Relaxed structures from a DFT study of Hf on Si's site near the interface of HfO2 on Si(001)

They can include metastable forms and reference structures, such as a clean host or a free molecule. Learned potentials proposed many of the starting structures, and made any amorphous part.

A periodic cell (H4Hf40O90Si103, charge +1, net moment 1 μB), relaxed in r2SCAN:
237
Lattice="10.8885 0 0 0 10.8885 0 -0.3885 -0.5417 31.6355" pbc="T T T"
O 1.447 9.265 0.063
O 1.119 4.018 0.242
Si 7.413 7.986 0.159
Si 5.149 10.575 0.39
Si 2.323 2.926 0.514
Si 7.332 3.18 0.604
Si 5.549 4.861 0.621
Si 2.512 8.116 0.615
Si 10.871 5.136 0.655
Si 0.233 10.046 0.853
Si 1.178 1.177 1.73
Si 6.484 1.266 1.691
Si 9.236 3.964 1.825
Si 6.543 6.602 1.838
Si 3.855 3.955 1.947
Si 1.225 6.68 1.902
Si 3.881 9.42 1.965
Si 8.058 10.718 2.795
Si 10.799 8.354 2.859
Si 10.66 2.548 3.096
Si 2.575 0.004 3.232
Si 5.217 2.586 3.223
Si 8.028 5.428 3.207
Si 5.299 8.052 3.22
Si 2.582 5.381 3.274
Si 9.262 1.195 4.391
Si 9.419 6.941 4.358
Si 6.706 9.524 4.397
Si 1.139 3.979 4.478
Si 6.641 4.006 4.512
Si 1.185 9.485 4.499
Si 3.913 1.298 4.635
Si 3.918 6.747 4.606
Si 10.663 -0.067 5.829
Si 8.01 2.62 5.829
Si 10.72 5.469 5.765
Si 8.021 8.168 5.809
Si 5.33 -0.092 5.866
Si 2.511 2.683 5.908
Si 5.284 5.357 5.908
Si 2.532 8.127 5.895
Si 9.365 4.063 7.139
Si 1.144 1.296 7.213
Si 6.651 1.297 7.244
Si 1.185 6.743 7.241
Si 6.674 6.775 7.188
Si 3.93 9.474 7.224
Si 9.352 9.475 7.248
Si 3.899 4.025 7.276
Si 8.024 5.405 8.541
Si 8.004 -0.052 8.627
Si 2.55 -0.047 8.558
Si 5.28 2.654 8.613
Si 10.715 2.713 8.553
Si 2.552 5.401 8.634
Si 5.287 8.106 8.574
Si 10.713 8.11 8.606
Si 9.376 1.352 9.946
Si 6.667 4.064 9.921
Si 1.22 9.479 9.94
Si 3.887 1.295 9.962
Si 1.183 4.023 9.983
Si 9.361 6.731 9.968
Si 3.948 6.761 9.978
Si 6.614 9.467 9.973
Si 5.237 -0.057 11.338
Si -0.118 -0.01 11.285
Si 8.03 2.737 11.302
Si 5.315 5.381 11.331
Si 2.581 8.136 11.324
Si 7.959 8.068 11.316
Si 2.552 2.659 11.351
Si 10.733 5.394 11.361
Si 9.366 9.486 12.542
Si 6.597 1.409 12.592
Si 3.95 4.015 12.689
Si 1.259 6.751 12.691
Si 1.209 1.31 12.759
Si 9.38 4.048 12.761
Si 6.636 6.714 12.767
Si 3.897 9.471 12.759
Si 7.999 0.025 13.788
Si 10.707 8.144 13.92
Si -0.105 2.716 14.141
Si 5.29 2.685 14.108
Si 2.665 5.392 14.075
Si 5.237 8.069 14.115
Si 2.562 -0.037 14.168
Si 8.012 5.364 14.177
Si 6.693 9.577 15.147
Si 9.26 1.311 15.275
Si 9.487 6.767 15.386
Si 1.136 9.412 15.404
Si 1.336 4.071 15.514
Si 3.986 1.295 15.555
Si 6.615 4.018 15.59
Si 3.944 6.711 15.62
Si 8.149 8.353 16.43
Si 10.36 -0.277 16.546
Si 2.004 7.614 16.637
Si 0.359 5.86 16.691
Si 5.578 -0.019 16.755
Si 7.708 2.286 16.764
Si 2.953 2.952 16.904
Si 5.173 5.206 17.105
O 9.199 9.508 17.208
O 6.675 1.095 17.322
O 7.055 7.691 17.399
O 4.064 4.019 17.585
O 10.638 0.441 18.015
H 8.415 2.826 17.956
H 2.186 8.049 18.043
O 5.028 9.918 18.009
O 0.004 5.415 18.212
O 2.439 2.299 18.33
O 5.762 5.774 18.538
Hf 5.993 8.013 19.055
Hf 9.255 10.265 19.293
Hf 1.03 1.403 19.471
O 7.723 9.039 19.508
O 3.918 7.893 19.606
O 1.707 10.31 19.586
Hf 3.702 10.011 19.734
O 10.611 2.841 19.814
O 8.645 6.174 19.869
O 8.101 0.906 19.952
O 6.003 3.047 20.047
Hf 10.169 4.844 19.953
O 4.382 1.046 20.098
Hf 3.989 3.16 20.219
O 10.155 8.768 20.248
O 2.503 4.558 20.483
Hf 6.838 4.951 20.462
O 8.539 3.803 20.67
O 5.482 9.692 20.674
O 10.507 0.391 20.791
O 6.557 7.132 20.756
Hf 6.311 0.839 20.921
O 2.105 1.979 21.101
O 4.825 5.067 21.07
Hf 3.297 6.578 21.099
Hf 8.472 7.791 21.112
Hf 9.232 2.034 21.418
O 0.37 5.301 21.543
Hf 0.88 9.607 21.494
O 1.524 7.663 21.584
O 2.977 10.076 21.698
O 7.466 10.154 22.046
O 7.324 2.023 22.255
O 4.093 2.891 22.276
Hf 1.671 3.813 22.293
O 4.406 7.588 22.35
O 6.911 4.981 22.52
O 9.156 6.34 22.465
O -0.207 2.865 22.598
Hf 5.651 9.033 22.712
Hf 3.239 0.9 22.778
O 10.138 8.742 22.752
O 5.293 0.435 22.856
O 3.003 5.447 22.931
Hf 0.175 6.782 23.01
Hf 5.015 4.575 23.233
O 7.434 8.028 23.189
O 1.052 -0.237 23.317
O 9.282 0.803 23.384
O 2.055 2.286 23.707
Hf 8.648 9.795 23.663
Hf 7.868 6.042 24.049
Hf 0.225 1.528 24.146
O 0.849 5.067 24.092
Hf 6.816 1.591 24.17
O 6.002 3.333 24.447
O 1.59 7.798 24.361
O 5.765 6.075 24.512
O 3.282 -0.164 24.567
O 5.102 8.826 24.741
O 9.969 6.69 24.875
O 6.946 -0.309 24.963
Hf 2.581 6.049 24.953
O 3.701 4.358 25.105
Hf 1.654 9.662 25.291
O 8.538 4.543 25.389
O 0.261 2.91 25.615
O 9.192 9.629 25.588
O 5.119 1.471 25.714
O 8.186 1.732 25.76
Hf 10.544 4.842 25.835
O 7.677 7.265 25.765
O 0.781 0.485 25.862
Hf 5.687 7.362 26.014
Hf 4.749 10.431 25.993
O 3.663 7.019 26.369
Hf 4.418 3.174 26.487
O 1.445 5.746 26.6
Hf 9.446 7.769 26.585
O 3.01 9.607 26.828
Hf 8.042 -0.118 26.878
O 0.346 8.81 26.872
Hf 7.841 3.335 27.042
O 6.027 4.254 27.003
O 6.266 9.361 27.2
Hf 0.499 1.878 27.448
O 2.603 2.718 27.433
O 9.852 3.479 27.504
O 9.95 6.066 27.597
O 9.819 0.499 27.842
O 6.136 6.796 27.938
O 7.087 1.497 27.989
O 4.518 0.265 28.065
Hf 2.536 6.778 28.131
O 8.849 8.957 28.176
O 3.825 5.246 28.37
O 1.335 0.232 28.699
Hf -0.129 9.685 28.663
O 4.832 2.936 28.847
O 7.757 4.249 28.906
Hf 3.02 9.985 28.9
Hf 5.915 5.049 29.022
O 4.164 8.247 29.006
O 1.581 8.49 29.049
O 0.711 3.057 29.141
Hf 10.408 4.734 29.099
Hf 6.138 8.436 29.128
Hf 5.679 1.178 29.334
Hf 2.732 3.659 29.26
O 1.449 5.454 29.285
O 6.907 -0.487 29.828
O 6.69 6.74 30.31
O 4.172 -0.229 30.609
O 4.726 4.717 30.732
O 2.784 2.306 30.765
H 7.225 2.298 30.767
O 9.849 5.198 30.919
H 2.89 7.017 31.107
O 9.777 9.813 31.113
O 5.778 8.776 31.473
Hf 7.824 9.892 31.578

A periodic cell (H4Hf40O90Si103), relaxed in r2SCAN:
237
Lattice="10.8885 0 0 0 10.8885 0 -0.3885 -0.5417 31.6355" pbc="T T T"
O 1.315 9.198 0.172
O 1.217 4.073 0.286
Si 5.372 10.614 0.342
Si 2.42 2.975 0.521
Si 10.857 10.132 0.473
Si 7.522 3.148 0.72
Si 5.907 4.951 0.716
Si 0.022 5.128 0.672
Si 2.444 8.139 0.671
Si 1.186 1.16 1.645
Si 6.562 1.28 1.764
Si 4.044 4.023 1.914
Si 6.822 6.784 1.913
Si 3.984 9.437 1.858
Si 9.362 3.965 1.952
Si 1.286 6.619 1.982
Hf 8.959 8.809 2.089
Si 2.62 -0.012 3.149
Si 10.804 2.537 3.15
Si 8.005 0.065 3.188
Si 5.357 8.083 3.226
Si 5.29 2.594 3.265
Si 2.7 5.333 3.301
Si 8.124 5.416 3.328
Si 0.125 8.028 3.382
Si 1.254 3.953 4.55
Si 3.943 1.27 4.625
Si 9.427 1.298 4.594
Si 6.7 3.995 4.591
Si 3.995 6.754 4.636
Si 1.356 9.526 4.64
Si 6.705 9.5 4.559
Si 9.491 6.759 4.678
Si 8.067 8.139 5.946
Si 5.337 -0.077 5.961
Si 10.77 -0.074 5.953
Si 2.595 2.644 5.968
Si 8.08 2.662 5.962
Si -0.055 5.34 5.965
Si 5.345 5.363 5.965
Si 2.656 8.123 6.001
Si 1.229 1.296 7.317
Si 6.703 1.293 7.316
Si 3.962 4.015 7.328
Si 9.437 4.022 7.318
Si 1.272 6.737 7.332
Si 6.709 6.757 7.295
Si 4.005 9.466 7.35
Si 9.417 9.468 7.337
Si 8.077 5.404 8.642
Si 2.606 -0.059 8.653
Si 8.05 -0.064 8.7
Si 5.332 2.652 8.679
Si 10.778 2.665 8.681
Si 2.619 5.38 8.709
Si 5.348 8.094 8.684
Si 10.771 8.092 8.684
Si 3.937 1.295 10.032
Si 9.416 1.321 10.038
Si 6.709 4.058 9.992
Si 1.26 9.472 10.013
Si 1.236 4.016 10.064
Si 3.992 6.746 10.058
Si 9.408 6.732 10.051
Si 6.67 9.459 10.059
Si 5.273 -0.066 11.4
Si -0.084 -0.037 11.361
Si 2.593 2.648 11.421
Si 8.063 2.724 11.361
Si -0.119 5.383 11.428
Si 5.353 5.367 11.399
Si 2.611 8.122 11.383
Si 8.002 8.06 11.396
Si 6.618 1.408 12.641
Si 9.399 9.475 12.613
Si 3.978 4.012 12.747
Si 1.281 6.752 12.744
Si 1.234 1.299 12.814
Si 9.402 4.036 12.811
Si 6.663 6.704 12.828
Si 3.92 9.462 12.808
Si 8.018 0.024 13.822
Si -0.16 8.132 13.982
Si 2.679 5.394 14.109
Si 2.577 -0.054 14.214
Si -0.094 2.701 14.182
Si 5.307 2.676 14.152
Si 8.029 5.345 14.225
Si 5.252 8.061 14.158
Si 6.704 9.581 15.164
Si 9.263 1.304 15.311
Si 9.49 6.755 15.423
Si 1.331 4.08 15.523
Si 1.147 9.407 15.46
Si 3.985 1.295 15.58
Si 6.621 4.006 15.629
Si 3.944 6.709 15.651
Si 8.126 8.327 16.447
Si 10.336 10.585 16.573
Si 0.353 5.854 16.724
Si 2.003 7.598 16.677
Si 5.57 -0.025 16.758
Si 7.709 2.276 16.803
Si 2.919 2.954 16.898
Si 5.153 5.191 17.113
O 9.19 9.47 17.21
O 6.664 1.087 17.338
O 6.98 7.632 17.327
O 4.039 4.006 17.585
O 10.563 0.437 18.027
H 8.413 2.815 17.991
O 4.999 9.886 17.962
H 2.176 8.016 18.085
O -0.018 5.413 18.231
O 2.335 2.333 18.292
O 5.726 5.76 18.537
Hf 5.954 8.01 19.02
Hf 9.189 10.256 19.313
O 7.685 9.001 19.388
Hf 0.961 1.415 19.46
O 1.645 10.312 19.536
O 3.889 7.909 19.565
Hf 3.649 10.017 19.704
O 10.543 2.857 19.779
O 8.552 6.169 19.834
O 8.047 0.928 19.883
O 4.293 1.083 19.911
O 5.94 3.031 20.024
Hf 10.083 4.877 19.966
Hf 3.9 3.192 20.176
O 10.084 8.768 20.297
Hf 6.802 4.977 20.44
O 2.443 4.577 20.461
O 8.471 3.793 20.644
O 5.464 9.76 20.615
O 6.492 7.149 20.738
O 10.451 0.401 20.783
Hf 6.207 0.943 20.77
O 4.78 5.081 21.034
O 2.046 1.99 21.064
Hf 3.301 6.641 21.123
Hf 8.356 7.875 21.167
Hf 9.172 2.032 21.383
O 0.318 5.309 21.535
Hf 0.824 9.606 21.475
O 1.489 7.674 21.561
O 2.917 10.097 21.635
O 7.623 9.917 21.859
O 7.272 1.973 22.189
O 4.005 2.906 22.215
Hf 1.628 3.84 22.27
O 4.395 7.692 22.298
O 9.108 6.369 22.405
O 6.872 4.944 22.485
O 5.199 0.502 22.634
O -0.264 2.864 22.552
Hf 3.16 0.909 22.731
Hf 5.674 9.148 22.715
O 10.153 8.76 22.843
O 2.994 5.462 22.916
Hf 0.132 6.797 22.991
Hf 4.973 4.548 23.196
O 7.385 7.989 23.227
O 1.015 -0.207 23.259
O 9.18 0.815 23.406
O 2.001 2.305 23.674
Hf 8.589 9.791 23.707
Hf 7.82 6.026 24.003
Hf 0.171 1.532 24.093
Hf 6.777 1.524 24.113
O 0.825 5.075 24.057
O 1.594 7.771 24.323
O 5.906 3.264 24.403
O 6.662 10.396 24.389
O 3.222 -0.156 24.501
O 5.7 6.024 24.453
O 4.89 8.68 24.677
O 9.905 6.688 24.832
Hf 2.567 6.031 24.944
O 3.643 4.302 25.088
O 8.52 4.455 25.239
Hf 1.574 9.621 25.252
O 0.221 2.912 25.547
O 5.144 1.361 25.638
O 8.814 9.666 25.703
O 0.664 0.455 25.804
O 7.978 1.563 25.787
Hf 10.504 4.859 25.782
O 7.618 7.103 25.795
Hf 4.687 10.328 25.872
Hf 5.625 7.311 25.975
Hf 4.396 3.058 26.391
O 3.625 6.916 26.434
O 1.4 5.713 26.564
Hf 9.371 7.811 26.56
O 0.289 8.766 26.697
O 2.961 9.561 26.771
Hf 7.807 3.329 26.897
O 5.959 4.215 26.918
O 6.127 9.223 26.989
Hf 7.983 -0.096 27.315
O 2.507 2.731 27.338
Hf 0.458 1.879 27.37
O 9.791 3.446 27.392
O 9.876 6.05 27.524
O 4.433 0.337 27.946
O 9.768 0.557 27.903
O 6.002 6.755 27.934
O 7.079 1.729 28.055
Hf 2.403 6.756 28.137
O 8.853 8.937 28.2
O 1.361 0.273 28.575
O 3.707 5.322 28.654
Hf -0.154 9.748 28.722
O 4.731 2.982 28.751
O 7.833 4.372 28.764
Hf 3.006 9.997 28.796
Hf 5.894 4.987 28.898
Hf 10.156 4.694 29.039
O 1.541 8.516 28.988
Hf 6.114 8.487 29.004
O 6.843 -0.468 29.133
O 0.56 3.033 29.105
O 4.142 8.323 29.061
Hf 2.547 3.655 29.151
O 1.243 5.43 29.193
Hf 5.59 1.185 29.262
O 7.105 7.041 30.162
O 4.368 -0.121 30.595
O 10.16 10.076 30.577
O 2.8 2.4 30.719
O 5.304 4.794 30.804
H 7.369 2.295 30.88
O 9.819 5.125 30.957
H 2.719 6.94 31.144
O 6.018 8.898 31.349
Si 7.287 7.76 31.592

A periodic cell (H4Hf40O90Si103, charge -2), relaxed in r2SCAN:
237
Lattice="10.8885 0 0 0 10.8885 0 -0.3885 -0.5417 31.6355" pbc="T T T"
Si 6.054 7.825 0.022
O 6.692 9.564 0.019
O 1.274 9.192 0.126
O 1.184 4.071 0.279
Si 10.846 10.174 0.383
Si 5.419 10.673 0.445
Si 2.375 2.965 0.547
Si -0.008 5.128 0.696
Si 2.34 8.09 0.685
Si 7.464 3.072 0.822
Si 5.887 4.881 0.802
Hf 8.504 9.068 1.401
Si 1.162 1.122 1.651
Si 3.972 9.341 1.804
Si 6.506 1.272 1.943
Si 9.346 3.91 1.967
Si 3.956 4.029 1.951
Si 1.084 6.688 2.049
Si 6.961 6.737 1.975
Si 10.462 8.145 3.12
Si 2.555 10.76 3.139
Si 10.767 2.475 3.159
Si 5.358 8.01 3.218
Si 7.957 10.819 3.246
Si 5.16 2.59 3.338
Si 2.566 5.362 3.301
Si 8.116 5.279 3.421
Si 1.119 9.387 4.478
Si 3.837 1.188 4.639
Si 9.37 1.235 4.593
Si 1.193 3.915 4.565
Si 6.622 3.934 4.643
Si 3.937 6.72 4.622
Si 6.63 9.423 4.608
Si 9.437 6.715 4.691
Si 2.517 8.082 5.908
Si 10.717 10.744 5.929
Si 2.522 2.591 5.98
Si 8.007 2.59 5.972
Si 5.274 5.332 5.981
Si 10.767 5.299 5.978
Si 7.998 8.061 5.971
Si 5.258 10.755 5.976
Si 1.151 1.239 7.317
Si 6.64 1.228 7.333
Si 3.905 3.962 7.334
Si 9.368 3.967 7.317
Si 1.227 6.683 7.327
Si 6.635 6.713 7.324
Si 3.882 9.403 7.309
Si 9.359 9.411 7.334
Si 2.541 -0.106 8.652
Si 7.998 -0.124 8.707
Si 5.284 2.607 8.685
Si 10.708 2.614 8.684
Si 2.571 5.335 8.713
Si 8.018 5.352 8.65
Si 10.726 8.045 8.677
Si 5.25 8.055 8.673
Si 3.885 1.247 10.029
Si 9.358 1.269 10.049
Si 6.66 4.01 10.006
Si 9.363 6.686 10.047
Si 1.208 9.424 10.021
Si 1.181 3.969 10.06
Si 3.939 6.699 10.072
Si 6.6 9.409 10.05
Si -0.131 -0.081 11.364
Si 5.229 -0.102 11.397
Si 2.548 2.607 11.412
Si 8.019 2.684 11.369
Si 5.314 5.329 11.404
Si 10.731 5.346 11.425
Si 7.954 8.021 11.38
Si 2.567 8.082 11.389
Si 6.577 1.369 12.644
Si 9.354 9.43 12.612
Si 3.943 3.964 12.742
Si 1.198 1.259 12.811
Si 9.371 4 12.812
Si 1.25 6.706 12.753
Si 6.634 6.666 12.826
Si 3.887 9.425 12.809
Si 7.992 -0.007 13.804
Si 10.698 8.095 13.963
Si 5.276 2.64 14.141
Si 2.659 5.354 14.096
Si 5.232 8.03 14.149
Si 2.55 -0.084 14.204
Si -0.116 2.672 14.176
Si 8.008 5.318 14.216
Si 6.685 9.558 15.155
Si 9.237 1.274 15.296
Si 9.477 6.726 15.415
Si 1.119 9.375 15.437
Si 1.318 4.051 15.522
Si 3.965 1.262 15.577
Si 6.597 3.975 15.61
Si 3.929 6.67 15.638
Si 8.131 8.316 16.419
Si 10.332 10.569 16.546
Si 1.991 7.572 16.646
Si 5.563 -0.043 16.739
Si 0.347 5.834 16.7
Si 7.69 2.253 16.775
Si 2.921 2.936 16.885
Si 5.15 5.167 17.093
O 9.187 9.459 17.208
O 6.647 1.07 17.341
O 7.007 7.614 17.33
O 4.043 3.981 17.602
O 10.588 0.415 18.013
H 8.398 2.803 17.959
O 5.009 9.867 17.965
H 2.176 7.999 18.052
O -0.014 5.403 18.222
O 2.353 2.323 18.299
O 5.736 5.742 18.52
Hf 5.967 8.006 18.986
Hf 9.207 10.249 19.293
Hf 0.977 1.404 19.444
O 7.693 9.005 19.387
O 1.67 10.308 19.545
O 3.906 7.91 19.566
Hf 3.676 10.018 19.697
O 10.57 2.855 19.78
O 8.58 6.173 19.838
O 8.077 0.93 19.871
O 4.315 1.085 19.913
O 5.958 3.029 20.021
Hf 10.113 4.88 19.957
Hf 3.915 3.192 20.145
O 10.098 8.773 20.302
Hf 6.819 4.98 20.406
O 2.467 4.583 20.458
O 8.493 3.794 20.621
O 5.483 9.77 20.619
O 6.506 7.143 20.704
O 10.474 0.399 20.779
Hf 6.238 0.949 20.761
O 4.805 5.084 21.022
O 2.069 1.994 21.053
Hf 3.341 6.647 21.12
Hf 8.36 7.876 21.147
Hf 9.205 2.037 21.366
O 0.345 5.314 21.535
Hf 0.853 9.614 21.474
O 1.522 7.681 21.562
O 2.951 10.103 21.637
O 7.644 9.946 21.857
O 7.311 1.983 22.177
O 4.029 2.919 22.205
Hf 1.66 3.844 22.262
O 4.431 7.703 22.297
O 9.148 6.393 22.404
O -0.237 2.866 22.549
O 6.903 4.974 22.456
O 5.235 0.524 22.631
Hf 3.193 0.926 22.718
Hf 5.694 9.177 22.711
O 3.034 5.464 22.916
O 10.2 8.777 22.859
Hf 0.175 6.808 22.99
Hf 5.016 4.549 23.186
O 7.403 8.001 23.188
O 1.062 -0.194 23.255
O 9.208 0.824 23.414
O 2.029 2.316 23.668
Hf 8.619 9.796 23.701
Hf 7.856 6.038 23.98
Hf 0.206 1.535 24.093
Hf 6.835 1.553 24.11
O 0.87 5.082 24.057
O 1.656 7.779 24.326
O 6.006 3.306 24.377
O 5.732 6.042 24.445
O 6.701 10.421 24.391
O 3.28 -0.125 24.499
O 4.921 8.715 24.677
O 9.96 6.693 24.829
Hf 2.621 6.026 24.938
O 3.698 4.3 25.1
O 8.55 4.489 25.243
Hf 1.656 9.637 25.249
O 0.249 2.918 25.545
O 5.187 1.418 25.635
O 7.668 7.172 25.718
O 8.887 9.702 25.697
O 0.731 0.461 25.796
O 8.014 1.602 25.797
Hf 10.534 4.867 25.784
Hf 4.759 10.374 25.879
Hf 5.672 7.341 25.954
O 3.681 6.907 26.445
Hf 4.427 3.079 26.456
Hf 9.41 7.828 26.543
O 1.442 5.713 26.554
O 0.344 8.759 26.689
O 3.049 9.579 26.769
Hf 7.814 3.39 26.922
O 6.238 9.294 26.95
O 5.971 4.271 26.967
Hf 8.027 -0.037 27.294
O 2.529 2.773 27.35
Hf 0.513 1.899 27.372
O 9.815 3.459 27.392
O 9.913 6.067 27.517
O 9.835 0.555 27.87
O 6.186 6.809 27.867
O 4.514 0.375 27.956
O 7.131 1.788 28.065
Hf 2.416 6.731 28.121
O 8.861 8.908 28.207
O 1.454 0.279 28.529
O 4.719 2.975 28.737
O 3.767 5.377 28.717
Hf -0.051 9.767 28.656
O 7.868 4.436 28.777
Hf 3.133 10.015 28.814
Hf 10.19 4.693 29.049
Hf 5.941 5.104 28.988
O 1.682 8.517 28.958
Hf 6.36 8.522 28.961
O 6.94 -0.4 29.132
O 0.596 3.033 29.104
O 4.402 8.472 29.084
Hf 2.596 3.656 29.198
O 1.274 5.422 29.176
Hf 5.66 1.238 29.308
O 6.57 6.91 30.286
O 10.279 10.162 30.468
O 4.502 -0.078 30.641
O 2.774 2.387 30.738
O 5.32 4.581 30.836
O 9.821 5.114 30.943
H 7.229 2.167 30.963
H 2.546 6.833 31.154

A periodic cell (H4Hf40O90Si103, charge +2), relaxed in r2SCAN:
237
Lattice="10.8885 0 0 0 10.8885 0 -0.3885 -0.5417 31.6355" pbc="T T T"
O 6.136 9.336 0.01
O 1.284 9.306 0.07
Hf 8.044 10.532 0.111
Si 7.358 8.006 0.17
O 1.108 4.025 0.258
Si 5.056 10.592 0.429
Si 2.322 2.949 0.537
Si 7.339 3.19 0.636
Si 5.572 4.888 0.636
Si 2.399 8.185 0.601
Si 10.857 5.147 0.651
Si 0.182 10.097 1.024
Si 6.414 1.306 1.73
Si 1.2 1.217 1.811
Si 9.236 3.987 1.856
Si 6.545 6.63 1.878
Si 1.188 6.708 1.912
Si 3.855 4 1.956
Si 3.788 9.441 1.994
Si 10.799 8.386 2.936
Si 7.98 10.744 2.936
Si 10.657 2.582 3.143
Si 8.039 5.46 3.241
Si 5.246 8.076 3.226
Si 2.567 0.041 3.312
Si 5.202 2.651 3.279
Si 2.563 5.417 3.283
Si 9.263 1.23 4.45
Si 9.411 6.977 4.406
Si 1.13 4.02 4.511
Si 6.621 9.535 4.463
Si 6.648 4.049 4.553
Si 3.896 6.767 4.634
Si 1.187 9.508 4.57
Si 3.914 1.338 4.686
Si 10.714 5.506 5.805
Si 7.997 8.197 5.842
Si 5.303 -0.054 5.934
Si 10.655 -0.045 5.881
Si 2.499 2.722 5.942
Si 8.002 2.653 5.873
Si 5.271 5.388 5.939
Si 2.534 8.15 5.945
Si 1.139 1.327 7.247
Si 9.364 4.094 7.174
Si 6.66 6.803 7.221
Si 6.649 1.326 7.288
Si 3.892 4.054 7.309
Si 1.18 6.768 7.282
Si 3.917 9.497 7.278
Si 9.334 9.5 7.283
Si 2.536 -0.019 8.594
Si 5.272 2.681 8.645
Si 10.711 2.741 8.584
Si 8.017 5.432 8.568
Si 5.283 8.132 8.613
Si 10.702 8.134 8.636
Si 7.998 -0.027 8.665
Si 2.547 5.425 8.668
Si 6.663 4.09 9.945
Si 3.881 1.319 9.989
Si 9.375 1.376 9.973
Si 1.181 4.045 10.012
Si 3.944 6.783 10.007
Si 9.356 6.752 9.995
Si 1.209 9.503 9.968
Si 6.611 9.49 10.006
Si -0.122 0.014 11.31
Si 8.028 2.76 11.32
Si 7.956 8.088 11.341
Si 2.575 8.158 11.344
Si 5.231 -0.035 11.36
Si 2.548 2.681 11.376
Si 5.312 5.402 11.354
Si 10.73 5.415 11.383
Si 6.594 1.431 12.604
Si 9.365 9.505 12.558
Si 3.95 4.035 12.708
Si 1.26 6.769 12.707
Si 1.208 1.33 12.779
Si 9.38 4.065 12.777
Si 6.634 6.73 12.787
Si 3.894 9.489 12.776
Si 7.998 0.047 13.792
Si 10.709 8.161 13.929
Si 5.292 2.703 14.119
Si 2.667 5.411 14.091
Si 5.233 8.085 14.128
Si 2.563 -0.02 14.18
Si -0.105 2.735 14.156
Si 8.012 5.377 14.189
Si 6.697 9.592 15.143
Si 9.257 1.329 15.28
Si 9.493 6.776 15.387
Si 1.142 9.423 15.407
Si 1.341 4.084 15.526
Si 3.993 1.306 15.56
Si 6.62 4.028 15.6
Si 3.946 6.727 15.637
Si 8.149 8.358 16.417
Si 10.361 -0.269 16.529
Si 2.005 7.629 16.647
Si 0.363 5.875 16.692
Si 5.586 -0.011 16.751
Si 7.709 2.295 16.777
Si 2.965 2.962 16.907
Si 5.182 5.214 17.107
O 9.202 9.515 17.193
O 6.676 1.103 17.333
O 7.049 7.688 17.374
O 4.077 4.025 17.607
O 10.64 0.448 18
H 8.416 2.838 17.966
O 5.037 9.913 17.997
H 2.171 8.068 18.053
O 0.006 5.426 18.212
O 2.47 2.3 18.338
O 5.78 5.777 18.542
Hf 6.004 8.007 19.038
Hf 9.264 10.253 19.268
Hf 1.032 1.395 19.443
O 7.736 9.024 19.477
O 3.926 7.879 19.585
O 1.711 10.3 19.552
Hf 3.702 9.991 19.699
O 10.623 2.839 19.801
O 8.624 6.167 19.846
O 8.115 0.897 19.926
Hf 10.159 4.842 19.935
O 6.011 3.035 20.008
O 4.385 1.028 20.094
Hf 3.997 3.144 20.153
O 10.166 8.754 20.217
Hf 6.841 4.943 20.43
O 2.514 4.54 20.451
O 8.537 3.788 20.646
O 5.487 9.68 20.645
O 10.519 0.38 20.772
O 6.554 7.153 20.775
Hf 6.322 0.817 20.883
O 4.833 5.057 21.038
O 2.113 1.959 21.074
Hf 3.294 6.555 21.06
Hf 8.479 7.793 21.095
Hf 9.243 2.024 21.386
O 0.383 5.276 21.516
O 1.524 7.638 21.543
Hf 0.887 9.583 21.452
O 2.98 10.054 21.662
O 7.506 10.086 21.989
O 7.336 1.996 22.224
O 4.114 2.868 22.226
Hf 1.682 3.784 22.249
O 4.387 7.562 22.334
O 9.163 6.308 22.427
O 6.915 4.941 22.494
O -0.194 2.842 22.577
Hf 3.276 0.889 22.71
O 10.144 8.708 22.718
Hf 5.675 8.972 22.654
O 5.329 0.41 22.819
O 3.008 5.415 22.894
Hf 0.183 6.755 22.972
Hf 5.009 4.542 23.183
O 7.454 7.993 23.195
O 1.055 -0.285 23.293
O 9.29 0.786 23.371
Hf 8.665 9.774 23.629
O 2.082 2.249 23.666
Hf 7.876 5.999 24.005
Hf 0.252 1.496 24.104
Hf 6.818 1.571 24.13
O 0.858 5.04 24.064
O 1.613 7.765 24.31
O 5.975 3.297 24.431
O 3.325 -0.187 24.507
O 5.762 6.035 24.471
O 5.133 8.792 24.707
O 9.974 6.652 24.841
O 6.968 -0.327 24.918
Hf 2.584 6.019 24.909
O 3.698 4.328 25.063
Hf 1.699 9.642 25.202
O 8.546 4.501 25.364
O 0.278 2.877 25.579
O 9.179 9.569 25.565
O 5.147 1.432 25.717
O 8.173 1.712 25.744
O 0.821 0.45 25.82
Hf 10.557 4.808 25.801
O 7.674 7.182 25.756
Hf 4.769 10.395 25.948
Hf 5.683 7.312 25.96
O 3.67 6.982 26.342
Hf 4.432 3.151 26.43
Hf 9.424 7.709 26.544
O 1.458 5.707 26.57
Hf 8.062 -0.122 26.812
O 0.379 8.753 26.757
O 3.038 9.597 26.784
Hf 7.862 3.314 27.022
O 6.032 4.21 26.999
O 6.318 9.335 27.157
Hf 0.528 1.855 27.401
O 2.632 2.684 27.402
O 9.867 3.447 27.474
O 9.968 6.028 27.567
O 9.851 0.475 27.748
O 6.14 6.765 27.907
O 7.142 1.458 28.019
O 4.586 0.199 28.062
Hf 2.538 6.73 28.093
O 8.922 8.904 28.171
O 3.836 5.208 28.363
Hf -0.059 9.643 28.473
O 1.379 0.22 28.633
O 4.851 2.893 28.879
O 7.78 4.25 28.886
Hf 3.043 9.969 28.863
Hf 5.928 5.025 29
O 4.181 8.222 28.976
Hf 6.129 8.427 29.038
O 1.605 8.463 28.993
O 0.721 3.022 29.111
Hf 10.41 4.701 29.078
Hf 2.732 3.618 29.232
Hf 5.715 1.153 29.325
O 1.455 5.417 29.26
O 6.909 10.302 29.892
O 6.706 6.822 30.295
O 4.15 -0.257 30.608
O 4.808 4.749 30.738
O 2.779 2.324 30.785
H 7.238 2.284 30.805
O 9.849 5.18 30.898
H 2.789 7.121 31.086
O 9.584 10.003 31.501
